Sc5CoPd2 (Pbam) by DFT (r2SCAN) -> worst-axis resistivity scaling figure of merit ρ_0 × λ 44.6 ×10⁻¹⁶ Ω m²
BaMg2Pt (Cmcm) by DFT (r2SCAN) -> rigidity modulus 21.0 GPa, Young's modulus of elasticity 53.3 GPa, Poisson ratio (ν) 0.27, ρ_calc 5.89 g/cm^3, B 37.0 GPa, universal anisotropy 0.30